compound	space group	system	lab value	functional	remark	result
Na3Sb	Pmm2	at 1 GPa	Na3Sb (hexagonal, P63/mmc): band gap 1.1 eV (n-type photocathode)	WC	-	calculated band gap 0.00 eV
LaYAl2O6	I-42m	-	-	DFT (r2SCAN)	-	volume 10.5 Å³ per atom
W2Sn2S5Te3	P3m1	-	-	rev-vdW-DF2	-	energy of formation -0.32 eV per atom
NiO	-	two-dimensional crystal, on the lattice of CuO	-	DFT-PBEsol	-	work function 5.04 eV
BaCdPF	P4/nmm	+4.5% biaxial strain in the (001) plane	-	DFT (LDA)	-	strain normal to the (001) plane -5.470 %
PbAl2ZrO6	R32	-	-	DFT (LDA)	-	hole mass (harmonic mean over directions) 1.218 m_e
Ge2BiSbSe5	R3m	+0.5% biaxial strain in the (0001) plane	-	revTPSS	doubtful: the gap is so narrow that the bands may be crossed or inverted	calculated band gap 0.06 eV
ZnGeN2	P3m1	+2.4% uniaxial strain along [11-20]	unstrained ZnGeN2 (orthorhombic, Pna21): band gap 3.3 eV	DFT-PBE	doubtful: the gap is so narrow that the bands may be crossed or inverted	calculated band gap 0.04 eV
Ni3Ta2O8	P-1	-	-	PBE+U	-	energy of formation -2.39 eV per atom
FeSi-type RuSi	P213	+1.5% uniaxial strain along [111]	-	PET-OMat-S (machine-learned potential)	-	energy relative to the unstrained cell 2.905 meV/atom; uniaxial stress, positive in tension 4.517 GPa
CuH	P63mc	-1% biaxial strain in the (10-10) plane	-	CHGNet 0.3.0 (machine-learned potential)	-	lowest optical phonon at the zone centre (negative if imaginary) 15.27 cm⁻¹
Sn4PbGe3	P3m1	-	-	SevenNet-l3i5 (machine-learned potential)	-	lowest optical phonon at the zone centre (negative if imaginary) 22.09 cm⁻¹
AgRuOS	R3m	-	-	DFT-PBE	-	net moment 0.26 μB per atom
AlBNAs	P3m1	-	-	hybrid DFT (HSE06)	-	calculated smallest direct gap 1.237 eV
HfZrTi2O8	Pm	-	-	HSEsol	-	calculated smallest direct gap 4.609 eV
ordered Cd0.5Zn0.5O	P3m1	-	-	PET-MAD-S 1.6 (machine-learned potential)	-	volume 13.9 Å³ per atom
A-La2O3	-	-0.5% biaxial strain in the (0001) plane	La2O3 (C-form, Ia-3): optical gap 5.6 eV (film, onset of strong absorption, UV absorption edge)	hybrid DFT (HSE06)	-	calculated smallest direct gap 5.419 eV
BeS2	Cccm	+3% biaxial strain in the (001) plane	-	PBE+D3	-	hole mass (harmonic mean over directions) 0.278 m_e
CdHgAsBr	R3m	-3.6% uniaxial strain along [0001]	-	DFT-PBE	-	volume 32.4 Å³ per atom
Na2ZnSiO4	C2221	-	-	MACE-MPA-0+D3(BJ) (machine-learned potential)	-	bulk modulus 72 GPa
In4Al4P4Sb3As	R3m	+1% biaxial strain in the (0001) plane, other dimensions held	-	HSE06@PBE	-	calculated band gap 0.70 eV
hexagonal BN	-	-	-	DFT (LDA)	-	mean electron mass 0.53 electron masses
MgSiPAs	R3m	+1.5% biaxial strain in the (0001) plane	-	PBE+D3(BJ)	-	density of states within about 0.2 eV of the Fermi level 0.355 states/eV per atom; mean Fermi velocity 3.114 10⁵ m/s; energy relative to the unstrained cell 1.839 meV/atom; mean in-plane stress, positive in tension 1.245 GPa
La4BiSb	Cmmm	-	-	DFT-PBEsol	-	density of states within about 0.4 eV of the Fermi level 1.163 states/eV per atom